{"formula": "KTlI2", "sg": "R3m", "xc": "SG4", "volume [Å³ per atom]": 43.1}
{"formula": "InN", "sg": "F-43m", "case": "-1.2% biaxial strain in the (001) plane", "xc": "HSE06", "theoretical band gap [eV]": 0.48, "lab value": "unstrained InN (zincblende, F-43m): band gap = 0.61 eV (direct)"}
{"formula": "SrNi2Al9", "sg": "P6/mmm", "xc": "WC", "volume [Å³ per atom]": 17.5}
{"formula": "NaZnAsO4", "sg": "I-4", "xc": "PBEsol", "elastic constant C33 [GPa]": 29.64, "elastic constant C44 [GPa]": 27.72, "Poisson's ratio (Hill average)": 0.298, "longitudinal speed of sound in a polycrystal [km/s]": 3.866, "transverse speed of sound in a polycrystal [km/s]": 2.075, "elastic Debye temperature [K]": 283.8}
{"formula": "Ba2Ga2Al2Se3S5", "sg": "P1", "xc": "HSE06", "remark": "doubtful: it includes the strain energy of another functional's geometry", "energy of mixing from BaGaAlS4 and BaGaAlSe4 in the P4/nbm structure [meV/atom]": 5.269}
{"formula": "BaAg3Ga", "sg": "I4mm", "xc": "r2SCAN", "density of states within about 0.2 eV of the Fermi level [states/eV per atom]": 0.470}
{"formula": "InB4P4Sb", "sg": "Imm2", "xc": "PBEsol", "transverse speed of sound in a polycrystal [km/s]": 4.178, "elastic Debye temperature [K]": 559.9}
{"formula": "Cd5Se3Te2", "sg": "Imm2", "xc": "r2SCAN", "lowest optical phonon at the zone centre (negative if imaginary) [cm⁻¹]": 30.26}
{"formula": "Ta2CuPdAl2", "sg": "C2/m", "xc": "PBEsol", "formation energy [eV per atom]": -0.38}
{"formula": "ZrGaAl2", "sg": "I4/mmm", "xc": "r2SCAN-L", "volume [Å³ per atom]": 17.4}
{"formula": "CaTlInBr4", "sg": "Cm", "xc": "r2SCAN", "formation energy [eV per atom]": -1.58}
{"formula": "Rb2MgHgF6", "sg": "Fm-3m", "xc": "r2SCAN", "lattice constant a [Å]": 8.563, "density [g/cm³]": 5.393, "mean distance to the nearest neighbour [Å]": 2.224}
{"formula": "PbZn3SeTe3", "sg": "Pmm2", "xc": "r2SCAN+rVV10", "volume [Å³ per atom]": 30.5}
{"formula": "Rb2Pt3Se4", "sg": "Fmmm", "xc": "PBEsol", "volume [Å³ per atom]": 27.0}
{"formula": "Ag2Sn", "sg": "Cmcm", "xc": "r2SCAN", "density [g/cm³]": 9.197, "mean distance to the nearest neighbour [Å]": 2.902, "lattice constant a [Å]": 8.894, "lattice constant b [Å]": 5.677, "lattice constant c [Å]": 4.784, "mean distance from the Sn site to its 12 nearest neighbours [Å]": 3.113}
{"formula": "CsK2Rb2F5", "sg": "C2/m", "case": "-2% strain applied along the [001] axis", "xc": "PBEsol", "static dielectric constant": 7.6}
{"formula": "La2Se3", "sg": "C2/m", "case": "keeping the Y2Se3 lattice", "xc": "r2SCAN", "mean distance to the nearest neighbour [Å]": 2.884, "mean distance from the La site to its 6 nearest neighbours [Å]": 2.912}
{"formula": "Mo3Sb", "sg": "Pm-3n", "xc": "WC", "remark": "without LO-TO splitting", "highest zone-center phonon frequency [cm⁻¹]": 249}
{"formula": "β-PtI2", "sg": "P21/c", "xc": "r2SCAN", "remark": "doubtful: differences from other cells or methods may come from unequal k-meshes, smearings or other settings", "static dielectric constant": 7.9}
{"formula": "rutile TiO2", "sg": "P42/mnm", "xc": "HSE06", "remark": "doubtful: it includes the strain energy of another functional's geometry", "formation energy [eV per atom]": -3.23, "lab value": "formation enthalpy = -944 kJ/mol (rutile, 298 K)"}
{"formula": "Cs2AuI", "sg": "R-3m", "xc": "vdW-DF2", "remark": "doubtful", "hole mass (harmonic mean over directions) [m_e]": 1.534}
{"formula": "Ca2AuIn", "sg": "P4/mmm", "xc": "PBEsol", "remark": "doubtful", "mean Fermi velocity [10⁵ m/s]": 5.237}
{"formula": "BaCu2SiS3Se", "sg": "P1", "xc": "PBEsol", "formation energy [eV per atom]": -0.90}
{"formula": "InGa3Sb2As2", "sg": "P3m1", "xc": "PET-OMat-S (machine-learned potential)", "remark": "without LO-TO splitting", "highest zone-center phonon frequency [cm⁻¹]": 236}
{"formula": "Fr2AgYBr2Cl4", "sg": "I4/mmm", "xc": "r2SCAN", "remark": "without LO-TO splitting", "highest zone-center phonon frequency [cm⁻¹]": 264}
{"formula": "RbRhO2", "sg": "R-3m", "xc": "rMGGAC", "remark": "doubtful", "mean electron effective mass [electron masses]": 1.16}
{"formula": "Lu2WO6", "sg": "I-42m", "xc": "rev-vdW-DF2+U", "theoretical smallest direct gap [eV]": 4.009}
{"formula": "ScAlN2", "sg": "R-3m", "case": "P = 10 GPa", "xc": "PBE0", "theoretical band gap [eV]": 2.56}
{"formula": "Ca4PI5", "sg": "C2/m", "xc": "PBEsol", "transverse speed of sound in a polycrystal [km/s]": 1.832, "elastic Debye temperature [K]": 185.8}
{"formula": "LaAgMgAl4", "sg": "P4/mmm", "xc": "HSE12s", "volume [Å³ per atom]": 21.4}
{"formula": "CdZnO2", "sg": "P-4m2", "case": "keeping the MgZnO2 lattice", "xc": "HSE06", "theoretical smallest direct gap [eV]": 1.589}
{"formula": "MgYCu2", "sg": "Fm-3m", "xc": "SCAN", "volume [Å³ per atom]": 17.9}